Simulation summary

* KMoO2(PO4) in Fddd: DFT (r2SCAN) me* 4.80 m₀
* ZrCuSiP in P4/nmm, #129: DFT (r2SCAN) bulk modulus 146 GPa
* Ba3MoO6 in R-3, #148: r²SCAN shifted to the HSE06 gap direct absorption onset at α = 1 μm⁻¹ 3.96 eV, computed absorption onset energy minus bandgap 0.19 eV, direct absorption onset at α = 10 μm⁻¹ 4.24 eV, α at 589 nm (direct transitions only) 0.00 per μm, limiting efficiency of a 0.5-micrometre-thick solar cell based on the direct absorption spectrum 0.1 %
* Hf3AsN in Cmcm, #63: DFT (r2SCAN) electron occupation of the 2p subshell per nitrogen atom 4.1, occupied N 2p band center relative to the Fermi level -5.50 eV
* Ba2Pt3RuO12 in R-3m, #166, 99Ru Mössbauer parameters: DFT (r2SCAN) isomer shift at Ru nuclei with respect to a metallic Ru absorber 0.31 mm/s, ruthenium nuclear quadrupole coupling e²Qq -0.24 mm/s, Ru-site Vzz -3.04 ×10²¹ V/m², EFG asymmetry parameter η at the Ru site 0.03
* Ca2InSn in P2_1/m, #11: DFT (r2SCAN) reflectance (λ = 450 nm) 48 %, reflectance (λ = 550 nm) 45 %, reflectance (λ = 633 nm) 49 %, reflectance (λ = 650 nm) 48 %
* Hf2Pt3 in I4/mmm, #139: DFT (r2SCAN) (remark: metallic, and in good metals electrons carry most of the heat) B/G ratio 2.91, longitudinal elastic wave velocity (vl) 4.07 km/s, speed of sound (transverse waves) 1.97 km/s, mean acoustic wave velocity 2.22 km/s, Debye temperature θD 254 K, minimum lattice thermal conductivity 0.66 W/m-K
* KTlRhF6 in P312, #149: DFT (r2SCAN) effective mass of electrons in the (001) plane 11 m₀, me* along c 19 m₀
* Fe6RhIr in P4/mmm, #123: DFT (r2SCAN) formation energy from the elements -0.15 eV per atom
* SrRhSi2 in R-3m, #166: DFT (r2SCAN) computed band gap 0.00 eV
* HgBi2 in C2/c, #15: r²SCAN+rVV10 mean Bader atomic volume of mercury 29.0 Å^3, mean Bader atomic volume of bismuth 32.3 Å^3
* Ra2NCl in R-3m, #166: r²SCAN+rVV10 B/G ratio 2.29, longitudinal elastic wave velocity (vl) 3.10 km/s, speed of sound (transverse waves) 1.63 km/s, mean acoustic wave velocity 1.82 km/s, Debye temperature θD 174 K, minimum lattice thermal conductivity 0.37 W/m-K